Calculated properties

Crystal & Symmetry & System & Method & Remark & Result \\
\hline
CoF2(110) & - & reaction Co* + F* + CH4(g) → Co(CH3)* + HF(g) at a top Co atom (originally bonded to 5 F), 1.25 nm² cell & rev-vdW-DF2//r2SCAN+rVV10 & not checked against measurements; its electronic state is in doubt & ΔE$_{uptake}$ of the ligand 1.95 eV \\
near-interface V_N–Cl defect in the Al$_2$O$_3$/Al$_{0.25}$Ga$_{0.75}$N(0001) stack & - & 1.5 Å into the Al0.25Ga0.75N from interface 1, the Ga face, (0001), of Al0.25Ga0.75N against Al2O3 & TASK & one site in one model; the same calculation in HSE06 missed its lab check & ε(+2/0) − E$_{VBM}$, Al$_{0.25}$Ga$_{0.75}$N 3.08 eV \\
fluorinated α-Al2O3(0001), with 15.3 bridging F per nm², then modified (O replaced by 2 F: 2.9 per nm²) & - & recoil ejection of AlF from the surface, kick along the outward normal to the group AlF as a whole, which has 5 Al-F bonds to the surface and whose Al lies 1.35 Å below the highest atom, 1.37 nm² cell at 0 K, one trajectory after a recoil of 6.767 eV, the departing fragment being the kicked atoms with any ligands that hung on them, less any that have broken away & r2SCAN molecular dynamics & may be off, as the trajectory didn't conserve energy well & departing fragment's kinetic energy normal to the surface at 9.86 fs 5.62 eV; departing fragment's kinetic energy normal to the surface at 23.16 fs 3.16 eV; departing fragment's kinetic energy normal to the surface at 38.45 fs 1.18 eV; departing fragment's kinetic energy normal to the surface at 65.38 fs 0.73 eV; departing fragment's kinetic energy normal to the surface at 101.28 fs 0.46 eV; departing fragment's kinetic energy normal to the surface at 128.28 fs 0.70 eV \\
4H-silicon carbide & P6$_3$mc & fluorine interstitial paired with magnesium replacing silicon, on the quasi-cubic site of Si, net spin 2 μB at charge +1 and 1 μB at charge 0 & DD-r2SCAN & the spin is unsure; such values missed their lab check & relaxation energy in charge state +1, from the equilibrium geometry of charge state 0 0.37 eV; Huang–Rhys factor for lattice relaxation after the charge-state change 0 → +1, evaluated in charge state +1 11; effective vibrational quantum ħΩ at charge +1 along the generalized coordinate Q between charge states +1 and 0 28 meV; relaxation energy in charge state 0, from the equilibrium geometry of charge state +1 0.47 eV; Huang–Rhys factor for lattice relaxation after the charge-state change +1 → 0, evaluated in charge state 0 13; effective vibrational quantum ħΩ at charge 0 along the generalized coordinate Q between charge states +1 and 0 31 meV \\
HCOOH on C-type (bixbyite) In$_2$O$_3$(111) after fluorination to 3.4 bridging F per square nanometre & - & coverage 0.56 per nm², reacted: split into CHO2 (on In) and H (on O), 1 O-H bond opened & ωB97M-V//r2SCAN+rVV10 & not checked against measurements; other products may be lower & adsorption energy with surface reaction, referenced to the gas-phase molecule (exothermic negative) -1.95 eV \\
zinc(II) oxide & - & sodium replacing zinc paired with silver replacing zinc, charge 0, spin 1, about Cs symmetry, nucleus: Zn with 4 O at 1.95 to 2.02 Å, 3.25 Å from the atom with the most spin, mean of 2 alike & DFT-HSE06 & the isotropic part lacks core polarization & ⁶⁷Zn HFC tensor eigenvalue of least magnitude -3.67 MHz; ⁶⁷Zn HFC tensor eigenvalue of intermediate magnitude -4.91 MHz; principal component of A(⁶⁷Zn) with the largest absolute value -5.23 MHz \\
the second intermediate in the aqueous cleavage of the Si-Si bond of SiH2(SiH3)-SiH3 (a cluster model of silicon) by F⁻ & - & 6 further explicit waters, etchant at 1 mol/L, associative path; at this point: with the bond broken and a new group on the center & B3LYP-D4/C-PCM & - & length of the Si–Si bond to the leaving group 4.065 Å; new-bond length d(Si–F) 1.665 Å; angle between the newly bound group and the leaving group at the reaction center 87 degrees \\
beta-gallium(III) oxide & C2/m & oxygen monovacancy paired with carbon replacing oxygen, on the O site with 4 Ga neighbours at a mean 2.01 Å and the O site with 3 Ga neighbours at a mean 1.87 Å, net spin 0 μB at charge +2 and 1 μB at charge +1, in a metastable form at charge +1 & HISS & one charge is never the lowest (negative U); the host also self-traps holes; such values missed their lab check & vertical PL energy, valence band hole captured by the defect at q = +1 1.75 eV \\
pre-reaction complex for the gas-phase abstraction reaction Nb(CH$_3$)$_3$Cl$_2$ + NH$_2$ → Nb(CH$_2$)(CH$_3$)$_2$Cl$_2$ + NH$_3$ & - & doublet & PBE0-D3(BJ)//ωB97X-D3(BJ) & not checked against measurements & ΔH(298 K) relative to separated reactants -49.3 kJ/mol \\
the reaction Cu(iPr-amd)* → Cu* + iPr-amd* on Al-terminated θ-CuAl2(001) precovered with 1.1 iPr-amd per nm² & - & 1.83 nm² cell, iPr-amd: N,N'-diisopropylacetamidinate & rev-vdW-DF2 & the barrier may be too high, as the path starts above the reactants' lowest state; the saddle has no imaginary mode on a rigid slab; the surface itself rearranges; the layer rearranges into a higher form than its reference, and a lower one may exist & TS Cu···N distance (bond cleavage) 2.69 Å; q$_{Bader}$(ads) at the TS -1.71 e; ΔE$_{ZPE}$‡ for the forward reaction -0.04 eV \\
single Sn adatom at an A step (with a square microfacet) of Ru(0001) & - & - & transition-state theory on PBEsol & the same calculation in r2SCAN+rVV10 missed its lab check on barriers; only a scale, as the barrier is under 3 kT & on-terrace surface-diffusion hopping rate per path at 400 °C 1.4e+11 s⁻¹ \\
RuSi & Pm-3m & Ni migration by the vacancy mechanism, on Si's site, paired with a vacancy of Si & RPBE on r2SCAN geometries & not checked against measurements; activation energies built on it missed their lab check & migration energy for three-dimensional diffusion 2.65 eV; highest saddle-point energy for solute jumps, relative to the most stable solute–vacancy pair 2.65 eV \\